Computed values

We ran HISS+SOC on cubic Ba₂CaSeO₆ in Fm3̄m and found that its computed electronic band gap is 5.44 eV. We ran SCAN on the (11-20) surface of MgPbSSe in P-6m2 (6.0 Å film) and found that its computed electronic band gap is 0.78 eV. When the (110) surface of ThRhSb in F-43m (7.0 Å film) is calculated with DFT-HSE06, the computed electronic band gap is 0.30 eV. We ran DFT-HSE06 on a (001) film of Nb2VC2 (about 11 Å thick (on the ordered crystal's own axes)) and found that its computed electronic band gap is 0.00 eV. When YRu4P12 (Im-3) is measured, the band gap is 0 eV (filled skutterudite, a metal, no gap). We ran TPSS on cubic YRu₄P₁₂ in Im3̄ and found that its computed electronic band gap is 0.00 eV. When a (100)-oriented orthorhombic Y₃Sn₇ surface in Cmmm (8.7 Å thin film) is calculated with MVS, the computed electronic band gap is 0.00 eV. When hexagonal Hf₃Cu₄Si₂ in P6̄2m is calculated with r2SCAN-L, the computed electronic band gap is 0.00 eV. We ran DFT-HSE06 on tetragonal Fr₅HF₄ in I4/m and found that its computed electronic band gap is 3.77 eV. When monoclinic KLaZr₂O₆ in C2/m is calculated with DFT (LDA), the computed electronic band gap is 3.64 eV. When a (100)-oriented tetragonal Zr₄N₃ surface in I4/mmm (11.4 Å thin film) is calculated with HSEsol, the computed electronic band gap is 0.00 eV. When a (100)-oriented orthorhombic Hg₃SSe₂ surface in Cmc2₁ (19.2 Å thin film) is calculated with DFT-r2SCAN, the computed electronic band gap is 0.38 eV. When a (112̄0)-oriented rhombohedral LaPd₂Ga surface in R3̄m (13.1 Å thin film) is calculated with HISS, the computed electronic band gap is 0.00 eV.